Simulation summary

lanthanum- and scandium-doped Pca2_1 HfO2 with the two dopants on 6.25% and 6.25% of the cation sites respectively and 3.12% of the O sites vacant for charge compensation, zero external stress, single Hf28La2Sc2O62 SQS cell, lowest-lying free (unconstrained) switching path found, 32-f.u. cell / PBEsol (remark: not checked against measurements) / ΔE_sw (switching barrier) 39.0 meV per formula unit
wurtzite Al0.67Sc0.33N with B on 8.33% of the cation sites, (0001) film at -3% biaxial strain, one quasi-random Al28Sc16B4N48 cell, uniform polarization reversal through the layered hexagonal structure / r²SCAN (remark: not checked against measurements) / ΔE_sw (switching barrier) 352.5 meV per formula unit / energy of the switched state referenced to the as-built state, dopants staying on the same sites 9.9 meV per formula unit
polar orthorhombic (Pca21) HfO2 with La on 12.5% of the cation sites and Ta on 12.5% of the cation sites, stress-free, one quasi-random Hf24La4Ta4O64 cell, uniform polarization reversal through the tetragonal structure / r2SCAN+rVV10 (remark: not checked against measurements; the polar phase is strongly distorted; the tetragonal structure is no minimum here, so the path may pass by others) / ΔE_sw (switching barrier) 34.0 meV per formula unit / energy of the switched state referenced to the as-built state, dopants staying on the same sites -9.8 meV per formula unit / ½ΔP on switching, c-axis component 41.0 μC cm⁻²
polar o-ZrO2 with 6.25% of the cations replaced by Gd and 1.56% of the O sites left vacant as compensation, (111)-oriented film at 0% biaxial strain, single Zr30Gd2O63 special quasirandom structure, lowest unconstrained polarization-switching path found for 32 formula units / LDA (remark: not checked against measurements) / ΔE_sw (switching barrier) 14.4 meV per formula unit
Er-doped wurtzite AlN with Er on 8.33% of cation sites, no applied stress, one quasirandom Al44Er4N48 supercell, single-domain homogeneous reversal by way of the h-BN-type structure / r²SCAN (remark: not checked against measurements) / ΔE_sw (switching barrier) 224.4 meV per formula unit / energy of the switched state referenced to the as-built state, dopants staying on the same sites 0.5 meV per formula unit / ½ΔP on switching, c-axis component 127.3 μC cm⁻²
polar o-ZrO2 with 3.12% of the cations replaced by Ba and 1.56% of the O sites left vacant as compensation, (111)-oriented film at -3% biaxial strain, single Zr31BaO63 special quasirandom structure, lowest unconstrained polarization-switching path found for 32 formula units / r²SCAN (remark: not checked against measurements) / ΔE_sw (switching barrier) 18.7 meV per formula unit
polar o-Hf0.5Zr0.5O2 co-doped with cation-site V (6.25%) and anion-site N (3.12%), stress-free, one Hf15Zr15V2O62N2 SQS, homogeneous ferroelectric reversal, oxygen shifting across the cation planes via the Pbcm phase / LDA (remark: not checked against measurements) / ΔE_sw (switching barrier) 127.4 meV per formula unit / energy of the switched state referenced to the as-built state, dopants staying on the same sites -0.1 meV per formula unit / ½ΔP on switching, c-axis component 68.3 μC cm⁻²
wurtzite AlN alloyed with Ti at 4.17% of the metal sites and C at 4.17% of the non-metal sites, zero external stress, single Al46Ti2C2N46 SQS cell, lowest-lying free (unconstrained) switching path found, 48-f.u. cell / HSE06 on r2SCAN+rVV10 geometries (remark: not checked against measurements) / ΔE_sw (switching barrier) 87.7 meV per formula unit
polar o-Hf0.5Zr0.5O2 with 6.25% of the cations replaced by Er and 1.56% of the O sites left vacant as compensation, unstressed, one Hf15Zr15Er2O63 SQS, uniform polarization inversion, polar → tetragonal → reversed polar / HSE06 on r2SCAN+rVV10 geometries (remark: not checked against measurements) / ΔE_sw (switching barrier) 44.7 meV per formula unit
polar o-ZrO2 with 6.25% of the cations replaced by Y and 1.56% of the O sites left vacant as compensation, -2% biaxially strained (111) film, disorder represented by a single Zr30Y2O63 SQS, concerted polarization flip via Pbcm as the oxygens pass between cations from one side of their plane to the other / r2SCAN+rVV10 (remark: not checked against measurements) / ΔE_sw (switching barrier) 119.4 meV per formula unit / energy of the switched state referenced to the as-built state, dopants staying on the same sites 7.3 meV per formula unit / ½ΔP on switching, c-axis component 65.7 μC cm⁻² / spontaneous polarization along the film normal 39.2 μC cm⁻²
polar o-phase of HfO2 (Pca2₁), (011) film, in-plane biaxial strain -2%, best (lowest) unconstrained path found for reversing P in 32 f.u. / r²SCAN (remark: not checked against measurements; the path passes a structure below both polar states) / ΔE_sw (switching barrier) 25.0 meV per formula unit
Sc-doped wurtzite GaN with Sc on 33.3% of cation sites, (0001)-oriented film at -1% biaxial strain, single Ga32Sc16N48 special quasirandom structure, lowest unconstrained polarization-switching path found for 48 formula units / PBEsol (remark: not checked against measurements) / ΔE_sw (switching barrier) 84.1 meV per formula unit
polar orthorhombic (Pca21) HfO2 with La on 6.25% of the cation sites and Ta on 6.25% of the cation sites, stress-free, one quasi-random Hf28La2Ta2O64 cell, uniform polarization reversal through the tetragonal structure / LDA (remark: not checked against measurements) / ΔE_sw (switching barrier) 54.4 meV per formula unit / energy of the switched state referenced to the as-built state, dopants staying on the same sites -5.9 meV per formula unit / ½ΔP on switching, c-axis component 54.7 μC cm⁻²
polar o-Hf0.5Zr0.5O2 with 18.8% of the cations replaced by Sb and 4.69% of the O sites left vacant as compensation, zero external stress, single Hf13Zr13Sb6O61 SQS cell, lowest-lying free (unconstrained) switching path found, 32-f.u. cell / PBEsol (remark: not checked against measurements) / ΔE_sw (switching barrier) 70.2 meV per formula unit
wurtzite AlN, (0001) film at +3% biaxial strain, uniform polarization reversal through the layered hexagonal structure / PBEsol (remark: not checked against measurements) / ΔE_sw (switching barrier) 183.5 meV per formula unit
polar o-Hf0.5Zr0.5O2 with 6.25% of the cations replaced by Y and 1.56% of the O sites left vacant as compensation, (111)-oriented film at +2% biaxial strain, single Hf15Zr15Y2O63 special quasirandom structure, lowest unconstrained polarization-switching path found for 32 formula units / HSE06 on r2SCAN+rVV10 geometries (remark: not checked against measurements) / ΔE_sw (switching barrier) 19.6 meV per formula unit
Sc-doped wurtzite AlN with Sc on 33.3% of cation sites, biaxially strained (+3%) (0001) film, single Al32Sc16N48 SQS, coherent polarization reversal through the layered hexagonal phase / r2SCAN+rVV10 (remark: not checked against measurements) / ΔE_sw (switching barrier) 65.2 meV per formula unit / energy of the switched state referenced to the as-built state, dopants staying on the same sites 1.2 meV per formula unit
polar o-HfO2 with 9.38% of the cations replaced by Ba and 4.69% of the O sites left vacant as compensation, zero external stress, single Hf29Ba3O61 SQS cell, lowest-lying free (unconstrained) switching path found, 32-f.u. cell / HSE06 on r2SCAN+rVV10 geometries (remark: not checked against measurements; a more distorted form of the stress-free polar phase is lower) / ΔE_sw (switching barrier) 3.3 meV per formula unit
polar orthorhombic (Pca21) ZrO2 with Sr on 6.25% of the cation sites and compensating vacancies on 3.12% of the O sites, stress-free, one quasi-random Zr30Sr2O62 cell, lowest unconstrained path found for polarization reversal in 32 formula units / HSE06 on r2SCAN+rVV10 geometries (remark: not checked against measurements) / ΔE_sw (switching barrier) 33.1 meV per formula unit
Sn-doped polar orthorhombic ZrO2 (Pca2₁) with Sn on 12.5% of cation sites, no applied stress, Zr28Sn4O64 quasirandom supercell (one configuration), homogeneous reversal via polar-spacer layer interchange / r²SCAN (remark: not checked against measurements; another path to the same state is lower) / ΔE_sw (switching barrier) 32.7 meV per formula unit
Ce-doped polar orthorhombic ZrO2 (Pca2₁) with Ce on 9.38% of cation sites, zero external stress, single Zr29Ce3O64 SQS cell, lowest-lying free (unconstrained) switching path found, 32-f.u. cell / r2SCAN+rVV10 (remark: not checked against measurements) / ΔE_sw (switching barrier) 24.2 meV per formula unit
polar o-ZrO2 with 6.25% of the cations replaced by Sc and 1.56% of the O sites left vacant as compensation, (111) film, 0% biaxial strain, Zr30Sc2O63 SQS cell, homogeneous polarization switching with polar and spacer layers interchanged / r2SCAN+rVV10 (remark: not checked against measurements) / ΔE_sw (switching barrier) 35.8 meV per formula unit / energy of the switched state referenced to the as-built state, dopants staying on the same sites 12.6 meV per formula unit / ½ΔP on switching, c-axis component 49.5 μC cm⁻² / spontaneous polarization along the film normal 28.8 μC cm⁻²
Sc-doped wurtzite AlN with Sc on 16.7% of cation sites, (0001)-oriented film at +2% biaxial strain, single Al40Sc8N48 special quasirandom structure, lowest unconstrained polarization-switching path found for 48 formula units / r²SCAN (remark: not checked against measurements) / ΔE_sw (switching barrier) 65.8 meV per formula unit
Gd-doped wurtzite AlN with Gd on 16.7% of cation sites, (0001)-oriented film at -2% biaxial strain, single Al40Gd8N48 special quasirandom structure, lowest unconstrained polarization-switching path found for 48 formula units / HSE06 on r2SCAN+rVV10 geometries (remark: not checked against measurements) / ΔE_sw (switching barrier) 67.9 meV per formula unit